Calculated properties

According to r2SCAN, Mg on Zr's site next to Si on Zr's site in monoclinic ZrO2 in P21/c (charge -2, C1 symmetry, local vibrational mode: the highest of 3) (remark: the structure may be metastable in r2SCAN) has a share of the mode's kinetic energy (on an O 1.64 Å from the defect's Si) of 0.47, a share of the mode's kinetic energy (on the defect's Si) of 0.36 and a share of the mode's kinetic energy (on an O 1.65 Å from the defect's Si) of 0.12.

At the r2SCAN level, a Si_Al-N_O pair in rhombohedral AlLaO3 (charge 0, C1 symmetry, local vibrational mode: the only one, mainly a stretch of Si-N) shows a share of the mode's kinetic energy (on the defect's N) of 0.75, a share of the mode's kinetic energy (on the defect's Si) of 0.07 and an angle of the motion from the c axis (for the defect's N) of 53 degrees.

At the r2SCAN level, a Si_Ge-N_Ge pair in diamond-cubic Ge in Fd-3m (at the measured lattice, charge -1, Cs symmetry, local vibrational mode: the highest of 5, shared by the defect's N and Si) shows a share of the mode's kinetic energy (on the defect's N) of 0.75, a share of the mode's kinetic energy (on the defect's Si) of 0.24 and an angle of the motion from a ⟨111⟩ direction (for the defect's N) of 17 degrees.

At the r2SCAN level, a P_In center in zinc-blende InP (charge +1, Td symmetry, local vibrational mode: the 2nd highest of 4, mostly of atoms other than the defect's P, 3-fold degenerate, in a phonon gap) (remark: the structure changed as it relaxed; the cell may be too small) shows a share of the mode's kinetic energy (on a P 2.35 Å from the defect's P, the highest in share of 3 such) of 0.24, a share of the mode's kinetic energy (on a P 2.36 Å from the defect's P) of 0.22, a share of the mode's kinetic energy (on a P 2.35 Å from the defect's P, the 2nd highest in share of 3 such) of 0.20 and a share of the mode's kinetic energy (on a P 2.35 Å from the defect's P, the 3rd highest in share of 3 such) of 0.19.

According to r2SCAN, Li on Zn's site next to interstitial Li in wurtzite ZnO in P63mc (charge 0, Cs symmetry, local vibrational mode: the 7th highest of 8, in a phonon gap) (remark: the structure may be metastable in r2SCAN) has a share of the mode's kinetic energy (on an O 1.95 Å from the defect's Li, the higher in share of 2 such) of 0.04, a share of the mode's kinetic energy (on the defect's Li with the longer distance to its nearest O) of 0.03 and a share of the mode's kinetic energy (on an O 1.95 Å from the defect's Li, the lower in share of 2 such) of 0.03.

According to r2SCAN, N on O's site next to interstitial H in alpha-SnO in P4/nmm (charge 0, C1 but nearly Cs symmetry, local vibrational mode: the highest of 4, mainly a stretch of N-H) has a share of the mode's kinetic energy (on the defect's H) of 0.94, a share of the mode's kinetic energy (on the defect's N) of 0.07 and an angle of the motion from the c axis (for the defect's H) of 30 degrees.

At the r2SCAN level, a S_C-Mg_Si pair in 4H-SiC (4H polytype, charge 0, C3v symmetry, local vibrational mode: the 2nd highest of 3, mostly of atoms other than the defect's Mg, 2-fold degenerate, in a phonon gap) shows a share of the mode's kinetic energy (on a nearby Si, the lower in share of 2 such) of 0.04.

At the r2SCAN level, an O_As-C_As pair in zinc-blende AlAs (charge 0, Cs symmetry, local vibrational mode: the 12th highest of 12 found about its light atoms, in a phonon gap) (remark: further local modes may be missing) shows a share of the mode's kinetic energy (on a nearby As, the 3rd highest in share of 4 such) of 0.03 and a share of the mode's kinetic energy (on a nearby As, the 4th highest in share of 4 such) of 0.02.